Computed values

According to r²SCAN+U, rhombohedral La₂ZnNiO₆ (lanthanum zinc nickel oxide) (R3̄) has a m*_DOS (electrons) of 2.6 mₑ, an effective density of states for electrons at T = 300 K of 1e+20 cm^-3, an energy difference between the first and second conduction bands of 1.28 eV, an effective mass (holes) of 1.3 mₑ, a DOS effective mass m*_DOS (holes) of 6.7 mₑ and a valence band effective density of states N_v at 300 K of 4.3e+20 cm^-3.

According to r²SCAN+U, monoclinic Li₃Ni₄O₈ (lithium nickel oxide) (C2/m) has a m*_DOS (electrons) of 3.5 mₑ, an effective density of states for electrons at T = 300 K of 1.7e+20 cm^-3, a ΔE to next CB (same spin) of 0.09 eV, an energy separation to the opposite-spin conduction band minimum of 0.40 eV, an effective mass (holes) of 1.5 mₑ and a DOS effective mass m*_DOS (holes) of 1.8 mₑ.

According to r²SCAN+rVV10, CaInNpCl6 (P-31c) has a m*_DOS (electrons) of 31 mₑ, an effective density of states for electrons at T = 300 K of 4.4e+21 cm^-3, a ΔE to next CB (same spin) of 0.00 eV, an energy separation to the opposite-spin conduction band minimum of 0.83 eV, an effective mass (holes) of 47 mₑ and a DOS effective mass m*_DOS (holes) of 16 mₑ.

At the r²SCAN level, orthorhombic strontium tantalum oxynitride (C222₁) shows a m*_DOS (electrons) of 1.5 mₑ, an effective density of states for electrons at T = 300 K of 4.8e+19 cm^-3, an energy difference between the first and second conduction bands of 0.01 eV, an effective mass (holes) of 1.2 mₑ, a DOS effective mass m*_DOS (holes) of 3.2 mₑ and a valence band effective density of states N_v at 300 K of 1.4e+20 cm^-3.

At the r²SCAN+rVV10 level, NaInTe (Cmcm) shows a m*_DOS (electrons) of 0.45 mₑ, an effective density of states for electrons at T = 300 K of 7.5e+18 cm^-3, an energy difference between the first and second conduction bands of 0.55 eV, an effective mass (holes) of 0.098 mₑ, a DOS effective mass m*_DOS (holes) of 0.38 mₑ and a valence band effective density of states N_v at 300 K of 5.9e+18 cm^-3.

According to r²SCAN+rVV10, monoclinic CsAlThS₄ (cesium aluminum thorium sulfide) (P2₁/m) has a m*_DOS (electrons) of 2.6 mₑ, an effective density of states for electrons at T = 300 K of 1e+20 cm^-3, an energy difference between the first and second conduction bands of 0.29 eV, an effective mass (holes) of 0.79 mₑ, a DOS effective mass m*_DOS (holes) of 2.3 mₑ and a valence band effective density of states N_v at 300 K of 8.5e+19 cm^-3.

At the r²SCAN+U+rVV10 level, triclinic VBrCl₂ (P1̄) shows a m*_DOS (electrons) of 27 mₑ, an effective density of states for electrons at T = 300 K of 3.5e+21 cm^-3, a ΔE to next CB (same spin) of 0.00 eV, an effective mass (holes) of 5.1 mₑ, a DOS effective mass m*_DOS (holes) of 8.3 mₑ and a valence band effective density of states N_v at 300 K of 6e+20 cm^-3.

According to r²SCAN+U, jarosite-type NaV₃(SO₄)₂(OH)₆ has a m*_DOS (electrons) of 8.8 mₑ, an effective density of states for electrons at T = 300 K of 6.5e+20 cm^-3, a ΔE to next CB (same spin) of 0.12 eV, an energy separation to the opposite-spin conduction band minimum of 1.34 eV, an effective mass (holes) of 8.2 mₑ and a DOS effective mass m*_DOS (holes) of 9.6 mₑ.

At the r²SCAN+U level, 6H-A Ba₃NiSb₂O₉ shows a m*_DOS (electrons) of 0.37 mₑ, an effective density of states for electrons at T = 300 K of 5.7e+18 cm^-3, a ΔE to next CB (same spin) of 0.40 eV, an effective mass (holes) of 2.1 mₑ, a DOS effective mass m*_DOS (holes) of 5.4 mₑ and a valence band effective density of states N_v at 300 K of 3.2e+20 cm^-3.

According to r²SCAN+U+rVV10, monoclinic CoTcCl₆ (cobalt technetium chloride) (C2/m) has a m*_DOS (electrons) of 12 mₑ, an effective density of states for electrons at T = 300 K of 1.1e+21 cm^-3, a ΔE to next CB (same spin) of 0.02 eV, an effective mass (holes) of 4.9 mₑ, a DOS effective mass m*_DOS (holes) of 4.2 mₑ and a valence band effective density of states N_v at 300 K of 2.1e+20 cm^-3.

According to r²SCAN, rhombohedral KSb₂O₄H₂Te₂ (R3̄) has a m*_DOS (electrons) of 0.56 mₑ, an effective density of states for electrons at T = 300 K of 1.1e+19 cm^-3, an energy difference between the first and second conduction bands of 0.31 eV, an effective mass (holes) of 0.81 mₑ, a DOS effective mass m*_DOS (holes) of 1.9 mₑ and a valence band effective density of states N_v at 300 K of 6.7e+19 cm^-3.

According to r²SCAN+U+rVV10, monoclinic Cs₂InTiI₆ (cesium indium titanium iodide) (C2/m) has a m*_DOS (electrons) of 3.8 mₑ, an effective density of states for electrons at T = 300 K of 1.8e+20 cm^-3, a ΔE to next CB (same spin) of 0.16 eV, an effective mass (holes) of 0.67 mₑ, a DOS effective mass m*_DOS (holes) of 1.4 mₑ and a valence band effective density of states N_v at 300 K of 4.3e+19 cm^-3.